Simulation summary

Calculations on a Ga atom (bonded to 6 O; 3.76 Å from the defect) at an O vacancy holding two H (charge 0; as two H on metals; the missing O was bonded to 2 In and 1 Ga; nearest metals Ga at 1.9 Å, Ga at 2.7 Å, In at 2.9 Å, Ga at 3.2 Å and In at 3.3 Å) in amorphous In-Ga-O with In:Ga = 1:2 with HSE06 on r²SCAN geometries (remark: such values missed their lab check; a learned potential made the glass) yield a ⁷¹Ga quadrupole coupling C_Q (eQV_zz/h) of 16.7 MHz.